Ti2SnO6 in P-31m by MS1 → formation energy -2.70 eV per atom
orthorhombic Al2O8PTa in No. 65 by RPA@r²SCAN → formation energy -2.80 eV per atom
Na2SnCd2Te4 in C2/m by DFT (LDA) → formation energy -0.47 eV per atom
trigonal BiI6KSr in No. 149 by DFT-r2SCAN → formation energy -1.42 eV per atom
Ba2SrMg2As4 in C2/m by PET-OMAD-S (machine-learned potential) → formation energy -0.99 eV per atom
cubic CaIn2O4 in No. 227 by DFT (LDA) (remark: doubtful: it includes the strain energy of another functional's geometry) → formation energy -2.33 eV per atom
tetragonal Ge4Ni2TiZr in No. 99 by DFT-r2SCAN → formation energy -0.51 eV per atom
TaNbMoP3 in Cm by DFT (LDA) (remark: doubtful: it includes the strain energy of another functional's geometry) → formation energy -0.94 eV per atom
tetragonal B2GaN2P in No. 119 by SevenNet-0 (machine-learned potential) (remark: doubtful: it relaxed to a cell whose proportions differ from the given one's by over 8%) → formation energy -0.29 eV per atom
monoclinic Cs2S4SnTh in No. 10 by DFT-HSE06 → formation energy -1.47 eV per atom
trigonal S5Sn3Te in No. 157 by rSCAN (remark: doubtful: it includes the strain energy of another functional's geometry) → formation energy -0.42 eV per atom
rhombohedral Al2BiLaO6 in No. 146 by DFT-PBEsol → formation energy -2.78 eV per atom